Simulation summary

## Ir3U3Sb4 (I-43d, no. 220), neutral missing Ir atom, at the Ir-rich extreme
DFT-r2SCAN results
remark: Another defect let the crystal relax to a form that is 4 meV per atom lower, so the crystal may be unstable, though in a metal so small a gain may come from the sampling of k-points
defect formation energy: 0.88 eV

## Nb6Zn7 (R-3m), neutral Nb vacancy, site 6c at 0 0 0.35, Nb-rich
DFT-r2SCAN results
defect formation energy: 2.74 eV

## Sc2SiSe (Cmcm, no. 63), neutral missing Se atom, at the Se-rich extreme
DFT-r2SCAN results
defect formation energy: 4.37 eV

## CsCl-type RuSi (Pm-3m), neutral Ru vacancy, Ru-rich
DFT-r2SCAN results
defect formation energy: 2.09 eV

## YbRe3O12 (P63/m), neutral Re vacancy, Re-rich
DFT-r2SCAN results
defect formation energy: 6.98 eV

## Ni7CoSi8 (P-1, no. 2), neutral missing Si atom, under Si-rich conditions, 2i site with fractional coordinates 0.32, 0.24, 0.88
DFT-r2SCAN results
defect formation energy: 1.92 eV

## Ti3SiN (Cmcm, no. 63), neutral missing N atom, at the N-rich extreme
DFT-r2SCAN results
defect formation energy: 4.70 eV

## alpha-molybdenum disilicide, neutral missing Mo atom, at the Mo-rich extreme
DFT-r2SCAN results
defect formation energy: 3.92 eV

## Sr2CoTeO6 (P21/c), neutral O vacancy, site 4e at 0.2 0.01 0.26, O-rich
r²SCAN+U results
defect formation energy: 3.64 eV

## CuZrF6·4H2O (P21/c), neutral O vacancy, site 4e at 0.25 0.62 0.43, O-rich
r²SCAN+rVV10 results
defect formation energy: 3.69 eV

## InCuTeS (Cc, no. 9), neutral missing Cu atom, at the Cu-rich extreme
r²SCAN+rVV10 results
defect formation energy: 0.41 eV

## monoclinic barium iridate (C2/m, no. 12), neutral missing Ba atom, under Ba-rich conditions, 4i site with fractional coordinates 0.13, 0, 0.43
DFT-r2SCAN results
defect formation energy: 6.49 eV

## Bi2Zn2Ba2O (P6_3/mmc, no. 194), neutral missing Ba atom, Wyckoff position 2a at (0, 0, 0), Ba-rich limit
r²SCAN+rVV10 results
defect formation energy: 3.81 eV

## Pt3NiSi4 (P2_1/m, no. 11), neutral missing Ni atom, at the Ni-rich extreme
DFT-r2SCAN results
defect formation energy: 1.48 eV

## 3R-tantalum diselenide (R3m, no. 160), neutral missing Se atom, Wyckoff position 3a at (0, 0, 0.42), Se-rich limit
r²SCAN+rVV10 results
defect formation energy: 2.54 eV

## τ-manganese aluminum (P4/mmm, no. 123), neutral missing Mn atom, at the Mn-rich extreme
DFT-r2SCAN results
defect formation energy: 1.58 eV

## L21 InTiPd2, neutral missing Ti atom, at the Ti-rich extreme
DFT-r2SCAN results
defect formation energy: 1.57 eV

## Ba3CaRhO6 (R-3c), neutral Ca vacancy, Ca-rich
DFT-r2SCAN results
defect formation energy: 6.82 eV

## Cd2MgSe2S (Cmc2_1, no. 36), neutral missing Se atom, at the Se-rich extreme
r²SCAN+rVV10 results
defect formation energy: 3.15 eV

## Zr2MgF10 (C2/c, no. 15), neutral missing F atom, 8f (0.09, 0.22, 0.06), under fluorine-rich growth conditions
DFT-r2SCAN results
defect formation energy: 5.99 eV

## MnP-type nickel germanide, neutral missing Ni atom, at the Ni-rich extreme
DFT-r2SCAN results
defect formation energy: 1.30 eV

## Be13Tm (Fm-3c, no. 226), neutral missing Be atom, Wyck. 8b, frac. coords. 0 0 0, Be-rich environment
DFT-r2SCAN results
defect formation energy: 0.89 eV

## Heusler Co2TiSn (Fm-3m), neutral Co vacancy, Co-rich
DFT-r2SCAN results
defect formation energy: 0.81 eV

## HoAuSn (F-43m), neutral Ho vacancy, Ho-rich
DFT-r2SCAN results
defect formation energy: 3.69 eV